Simulation summary

With r2SCAN + Boltzmann transport with a constant relaxation time, we obtain for NbPt3 (space group P21/m) (r2SCAN-relaxed structure, a < b < c) (remark: this method missed its lab check on Hall coefficients for a constant mean free path; the mean Hall coefficient's sign depends on the scattering that is assumed; so anisotropic that a polycrystal's value can lie far from the mean) an orientation-averaged normal Hall coefficient at 295 K (low field, negative for n-type conduction) of 2.07 ×10⁻¹⁰ m³/C.
With RPBE-D3//r2SCAN+rVV10, we obtain for SiHMe3 adsorbed on bare AlN(10-10) (coverage 1.08 per nm², reacted: split into SiC2H7 (on Al and N) and CH3 (on Al), 1 Si-C bond opened) (remark: not checked against measurements; other products may be lower) an adsorption energy with surface reaction, referenced to the gas-phase molecule (exothermic negative) of -2.62 eV.
With ωB97M-V/SMD//B3LYP-D4 with no outer waters, we obtain for aqueous [Co(HPO4)(H2O)5] (octahedral, quartet, ligand bound by 1 phosphoryl O, protonated at phosphoryl O; ligand, in any protonation state: phosphate) (remark: a structure keeps a stray imaginary mode) a highest occupied orbital eigenvalue ε_H of -9.584 eV, a LUMO energy level (E_LUMO, potentially a diffuse state) of 0.520 eV, a continuum solvation energy of -321.9 kJ/mol and a net dipole moment of 24.46 D.
With ωB97M-V//ωB97X-D3(BJ), we obtain for gaseous Hf(NMe2)3(OMe) (name: tris(dimethylamido)(methoxo)hafnium) a N(2p) character of the hole left by vertical ionisation of 69 %, a H(1s) character of the hole left by vertical ionisation of 18 %, a Hf(5d) character of the hole left by vertical ionisation of 7 % and a √⟨r²⟩ of the orbital emptied upon vertical ionization of 1.6 angstrom.
Calculations on the reaction N-H* + SiMe3(NMe2) → N-SiMe3* + HNMe2 (SiMe3(NMe2) = (dimethylamino)trimethylsilane) on amorphous Si3N4 with 4.3 NH2 and 4.3 NH per 100 Å² of surface (1.16 nm² supercell) with r2SCAN+rVV10 (remark: not checked against measurements; its edge-sharing tetrahedra may be unusually reactive; one patch of a glass that a learned potential made; the slab has a lower form) yield a reaction energy from the separated reactants to the adsorbed products of -0.91 eV, a ΔE_r for non-interacting reactants going to non-interacting products of -0.42 eV and a ΔE_des (gaseous product) of 0.50 eV.
With HSE06 ΔSCF on r2SCAN+rVV10 geometries, we obtain for a C atom (bonded to 3 H and C; one of 8 alike) of gaseous tetraisopropoxohafnium (Hf(OiPr)4) (single molecule in vacuum) (remark: its lab check passed, but lacked some of these elements) a C 1s CEBE (vs. vacuum, calibrated to one measured line) of 290.19 eV and a C 1s chemical shift referenced to the carbon atom bonded to 4 H in the free CH4 molecule of -0.65 eV.
With r2SCAN+rVV10, we obtain for the reaction Cl* + H* → HCl(g) (recombinative desorption) at two bonded surface atoms (Ge-Cl and Ge-H) on otherwise H-covered Si(110) (1.25 nm² cell) (remark: this method missed its lab check on barriers) an activation energy of 2.04 eV, an energy barrier of the reverse surface reaction, from adsorbed products of 0.12 eV and a ΔE‡_overall, largest rise from any state to a subsequent one, desorption step included of 2.20 eV.
With ωB97X-D3(BJ), we obtain for gaseous SiH2(PMe3) (name: dihydrido(trimethylphosphine)silicon) a zero-point vibrational energy of 3.552 eV.
Calculations on the reaction AlH(hfac)* → Al(hfac)* + H* on Ru(0001) (hfac: hexafluoroacetylacetonate) with harmonic transition-state theory on r2SCAN+rVV10//rev-vdW-DF2 (remark: the same calculation in rev-vdW-DF2 missed its lab check on barriers) yield a log10 k_f(200 °C) in s⁻¹ of 12.5, a log10 k_f(300 °C) in s⁻¹ of 12.6, a log10 k_f(400 °C) in s⁻¹ of 12.7 and a log10 k_b (s⁻¹ per site, unit coverages) at 300 °C of 10.9.
With r2SCAN molecular dynamics, we obtain for one impact of a neutral 15 eV He atom on clean (100) surface of tungsten (incident along the normal, on a line that passes 1.45 Å from W at the top and 1.35 Å from W 1.5 Å below the top, slab at 0 K) (remark: one trajectory, not a mean) a maximum depth d_max of He below the topmost host atom (negative above it) of 6.83 angstrom, a closest-approach distance r_min of the projectile to any tungsten atom of 1.22 angstrom and a highest recoil energy among the slab's tungsten atoms of 1.07 eV.
Calculations on monolayer MoS2, after replacing 2.9 S per nm² by 2 O each (1.40 nm² cell) with r2SCAN+rVV10 (remark: a rebuilt layer, which a real surface needn't reach; from a provisional projection; this coverage is unstable against its neighbours, or a lower structure was missed) yield a mean ICOHP of the intact Mo–S back bonds before modification, for surface Mo bonded to 1 O of the added atoms of -3.46 eV and a mean ICOHP per intact Mo–S back bond in the modified surface, surface Mo carrying 1 added O of -3.53 eV.
With PBEsol, we obtain for the anatase phase of SnO2 (stress-free, space group I41/amd, the ideal anatase cell's axes a ≤ b, single domain at 0 K and fixed strain) (remark: the same calculation in r2SCAN+rVV10 missed its lab check) an a-axis static dielectric constant of 10.3, a static dielectric tensor component ε_bb of 10.3 and a static relative permittivity along the c axis of 8.61.
With transition-state theory on PBEsol with r2SCAN+rVV10's prefactor, we obtain for a single Cu adatom on Cu(100) under 1.5% of biaxial tension (remark: not checked against measurements) a rate constant k_hop(25 °C) per path, easiest direction of 21 s⁻¹, a rate constant k_hop(100 °C) per path, easiest direction of 3900 s⁻¹, a rate constant k_hop(250 °C) per path, easiest direction of 1.5e+06 s⁻¹ and a rate constant k_hop(400 °C) per path, easiest direction of 3.9e+07 s⁻¹.
With ωB97X-D3(BJ), we obtain for gaseous PN⁻ (doublet, anion of: phosphorus mononitride) a zero-point vibrational energy of 0.076 eV and an ω_harm of 1223 cm^-1.
Calculations on the reaction CCHCHCHCC* + O* → CCCHCHCC* + OH* on Mo(111) with RPBE//rev-vdW-DF2 (remark: not checked against measurements) yield a ΔE_rxn (species adsorbed separately) of 0.01 eV.
With r2SCAN, we obtain for Mg substituting for Te (Mg(Te)) in paratellurite (TeO2) a closest magnesium–oxygen distance, charge state 0 of 1.99 angstrom, an off-center displacement of Mg (charge state 0) of 0.30 angstrom, a closest magnesium–oxygen distance, charge state -2 of 1.93 angstrom and an off-center displacement of Mg (charge state -2) of 0.26 angstrom.
With RPBE on r2SCAN+rVV10 geometries, we obtain for one Ni atom on free-standing graphene with a six-atom hole (one ring) whose 6 rim atoms each carry one F (remark: the same calculation in r2SCAN+rVV10 missed its lab check; a lower state that displaces an atom of the sheet isn't counted) a maximum binding energy over all sites, relative to the free atom (positive = bound) of 1.15 eV and an energy at the global minimum site vs. adatom on the pristine sheet of -0.39 eV.
Calculations on one N2 molecule in amorphous SiO2 with one OH group to six Si (modelled as Si36O75H6) (at one cell's bottleneck, centred 0.96 Å from the nearest atom of the undisturbed glass, closest contact N to H 2.12 Å) with rev-vdW-DF2 on r2SCAN+rVV10 geometries (remark: not checked against measurements; the glass is a bond-switching model; the barrier is only a lower bound for its path) yield an E_TS − E_gas for permeation (TS: highest point of the easiest path through the glass, gas: free-gas reference state) of 0.79 eV and a diffusion barrier (highest point on the lowest-barrier path through the glass, relative to the lowest-energy site) of 0.99 eV.
With r2SCAN+rVV10, we obtain for Mo_3/h-BN monolayer (most stable three-dimensional or standing geometry) a minimum Mo-Mo interatomic distance in the cluster of 2.06 angstrom, a shortest interatomic distance to B in the surface of 2.41 angstrom, a total Bader charge of the cluster of 0.25 e, a Hirshfeld-partitioned net spin moment on the supported cluster of 1.7 μ_B and a cluster adhesion energy referenced to the unrelaxed gas-phase cluster in its supported shape (positive means bound) of 1.18 eV.
With HISS + one-dimensional multiphonon theory with HSE06 coupling, we obtain for Ti substituting for Hf (Ti(Hf)) in ferroelectric orthorhombic HfO2 (total spin moment of 0 μB in the 0 charge state and 1 μB in the -1 charge state) (remark: depends on where the coupling is taken; such values missed their lab check badly, and real capture can be far faster) an electron trapping cross-section at 300 K, direct multiphonon mechanism, trap charge 0 before capture of 2.4e-20 cm².
Calculations on polar orthorhombic (Pca21) ZrO2 with Ce on 6.25% of the cation sites, with the dopants filling adjacent cation planes in turn, normal to the polar phase's c axis (stress-free, Zr30Ce2O64 cell, uniform polarization reversal through the tetragonal structure) with r2SCAN+rVV10 yield a mean distance moved by the anions relative to the cations of 0.556 angstrom and a Z* of an anion averaged over its travel of -1.96 e.
Calculations on interstitial Ti (Ti(i)) diffusion in c-Si (path: the lowest for long-range travel, charge +1) with r2SCAN (remark: this method missed its lab check) yield a ΔV_m (> 0 if the migration barrier rises under compression) of 8.8 Å3, a biaxial strain sensitivity of the activation energy for migration, (001) plane, tension positive, signed minimum over orientations of -73 meV/%, a rate of change of the diffusion barrier with equibiaxial tensile strain in the (001) plane, highest value over orientations of -65 meV/%, a lowest (signed) strain coefficient of the migration energy among orientations, under uniaxial tension along [110] of -75 meV/% and a highest change in migration barrier per unit tensile strain over all orientations, uniaxial stress along [110] of 6 meV/%.
Calculations on one antimony atom incorporated on the aluminum sublattice of IrAl at 4.4 Å below the Al/Ir-terminated (110) face with rev-vdW-DF2 (remark: this method missed its lab check on pure metals) yield a reaction energy of Sb-for-Al substitution by SbH3 gas, with 3/2 H2(g) and solid Al as by-products of 2.32 eV.
Calculations on a Ga atom (bonded to 4 O; 2.64 Å from the defect) at interstitial H (charge -1; as H on metal; nearest metals Zn at 1.8 Å, In at 1.8 Å, Ga at 2.6 Å, Zn at 2.9 Å and Zn at 3.0 Å) in amorphous InGaZnO_x (In/Ga/Zn molar ratio 1/3/2) with r2SCAN (remark: such values missed their lab check; a learned potential made the glass; usually not the lowest form at this charge) yield a gallium-71 quadrupolar coupling C_Q of -16.0 MHz and an electric field gradient asymmetry parameter of 0.89.